First-principles data

| compound | symmetry | system | method | remark | result |
|---|---|---|---|---|---|
| BeCd2Zn5Te8 | R3m | neutral Te-on-Cd antisite (site 2 of 2), 48-atom cell | HSE06 | - | average nearest-neighbor outward relaxation at the defect site 0.115 angstrom; greatest distance moved by any host atom 0.576 angstrom |
| monoclinic Co1 Cu2 | P2/m | - | SevenNet-0 (machine-learned potential) | without LO-TO splitting | top zone-centre optical mode 241 cm^-1 |
| TiNb2N3 | P-6m2 | - | PBEsol | - | lowest zone-centre optic mode frequency (negative when imaginary) 166.5 cm^-1 |
| monoclinic Ca2 In7 Rh2 Sn1 | Cm | far pair | r²SCAN+rVV10 | doubtful: the cell, or its vacuum, may be too small for this result | energy of the pair relative to the two isolated defects 0.113 eV |